First-principles data

With B3LYP-D4/C-PCM, we obtain for the first transition state for Sc-O bond cleavage by F⁻ in the Sc2O3 cluster model Sc(OH)F(H2O)-OSc(OH)2(H2O) in water (3 further explicit waters, etchant at 1 mol/L, a path on which the metal first binds the new group; at this point: Sc-F forms) a Sc–O distance to the leaving group of 2.146 Å, an abs(ν_imag) of 113 cm⁻¹, a r(Sc–F, forming) of 2.589 Å and an angle θ between the incipient bond and the bond to the leaving group (LG) of 78 degrees.